Calculated properties

compound	system	method	remark	result
bare W(110) surface	reaction Ru(EtCp)2 → C14H17Ru* + H* (by C-H scission; Ru(EtCp)2 = bis(ethylcyclopentadienyl)ruthenium) at a full inhibitor layer of ethanol (bound by EtOH → C2H5O* + ½ H2; 6.7 per nm²), less one molecule per cell,, surface cell area 1.48 nm²	rev-vdW-DF2//r2SCAN+rVV10	not checked against measurements; the reference layer relaxed to a lower form	transition-state energy (relative to the separated reactants) 1.12 eV; activation barrier (from the adsorbed state) 1.62 eV; shift of the transition-state energy by the inhibitor (inhibited less uninhibited surface, each at its best site) 4.57 eV; reaction energy (from the separated reactants to the adsorbed products) 0.49 eV
amorphous HfO2 with 6.7 OH per nm²	reaction MoCl5 → MoCl4* + Cl* at a full inhibitor layer of acetic acid (bound by AcOH + OH* → C2H3O2* + H2O; 6.7 per nm²), less one molecule per cell,, 1.19 nm² cell	rev-vdW-DF2//r2SCAN+rVV10	not checked against measurements; a higher saddle may lie on the way; an unconfirmed saddle; one patch of a glass that a learned potential made	transition-state energy (relative to the separated reactants) 2.35 eV; activation barrier (from the adsorbed state) 3.55 eV; shift of the transition-state energy by the inhibitor (inhibited less uninhibited surface, each at its best site) 4.51 eV
bare Ru(0001) surface	reaction HfCl4 → HfCl3* + Cl* at a full inhibitor layer of methanesulfonic acid (bound by MeSO3H → CH3SO3* + ½ H2; 5.7 per nm²), less one molecule per cell,, surface cell area 1.57 nm²	optB88-vdW//r2SCAN+rVV10	not checked against measurements; a lower path may exist; from a constrained structure, not a true saddle; includes a rearrangement of the surface; the inhibitors move aside, over an unknown barrier; the top may be a constrained point on the way into the layer	transition-state energy (relative to the separated reactants) -0.36 eV; shift of the transition-state energy by the inhibitor (inhibited less uninhibited surface, each at its best site) 1.89 eV
SiO$_2$ (amorphous, ordinary density, from bond switching)	reaction Si-O + HF → Si-F + H-O of one molecule with one Si-O bond, local geometry of one site selected for a low transition state: Si–O 1.64 Å, Si–O–Si 129°, 4 O nearest neighbours at the attacked Si, 2 Si at the leaving O	PBE0-D3(BJ) on r2SCAN+rVV10 geometries	barely checked against measurements; the glass is a bond-switching model; probably about 0.2 eV too low, to judge by coupled cluster on molecules; the highest of 2 saddles	transition-state energy (relative to the free gas and the empty glass) 0.46 eV; activation barrier (from the molecule's lowest state beside the bond) 0.94 eV
bare TiN(100)	reaction [C4H9S]* + Ru(chd)(CO)3 → [C4H9S]Ru(chd)(CO)2* + CO (Ru(chd)(CO)3 = tricarbonyl(1,3-cyclohexadiene)ruthenium) at a full inhibitor layer of butanethiol (bound by BuSH → C4H9S* + ½ H2; 5.6 per nm²), less one molecule per cell,, 1.78 nm² cell	optB88-vdW//r2SCAN+rVV10	not checked against measurements; a higher saddle may lie on the way; an unconfirmed saddle; the reference layer relaxed to a lower form	transition-state energy (relative to the separated reactants) 2.02 eV; activation barrier (from the adsorbed state) 2.73 eV
a-Si$_3$N$_4$ with an areal density of 4.3 per nm² for NH$_2$ and 4.3 per nm² for NH	reaction [C2H3O2]* + MoO2Cl2 → Cl* + [C2H3O2]MoO2Cl at a full inhibitor layer of acetic acid (bound by AcOH + NH2* → C2H3O2* + NH3; 4.3 per nm²), less one molecule per cell,, surface cell area 1.16 nm²	rev-vdW-DF2//r2SCAN+rVV10	not checked against measurements; from a constrained structure, not a true saddle; its edge-sharing tetrahedra may be unusually reactive; one patch of a glass that a learned potential made; the slab has a lower form	transition-state energy (relative to the separated reactants) 0.70 eV; activation barrier (from the adsorbed state) 1.77 eV
amorphous Al$_2$O$_3$ with 7.2×10¹⁴ OH/cm²	reaction O-[C4H12NSi]* + MoCp2H2 → O-MoH(C5H5)2* + [C4H12NSi]H (MoCp2H2 = bis(cyclopentadienyl)dihydridomolybdenum) at a full inhibitor layer of bis(dimethylamino)dimethylsilane (bound by SiMe2(NMe2)2 + H* → SiC4H12N* + C2H7N; 1.8 per nm²), surface cell area 1.11 nm²	ωB97M-V//r2SCAN+rVV10	not checked against measurements; from a constrained structure, not a true saddle; one patch of a glass that a learned potential made; the slab has a lower form; the true top may be higher	transition-state energy (relative to the separated reactants) 2.11 eV; activation barrier (from the adsorbed state) 2.80 eV
bare Mo(110) surface	reaction Ru(tmm)(CO)3 → Ru(tmm)(CO)3* (between the inhibitors; Ru(tmm)(CO)3 = tricarbonyl(trimethylenemethane)ruthenium) at a full inhibitor layer of (dimethylamino)trimethylsilane (bound by SiMe3(NMe2) → SiC5H14N* + ½ H2; 2.0 per nm²), surface cell area 1.54 nm²	rev-vdW-DF2//r2SCAN+rVV10	not checked against measurements; the inhibitors move aside, over an unknown barrier; the top may be a constrained point on the way into the layer	transition-state energy (relative to the separated reactants) 0.52 eV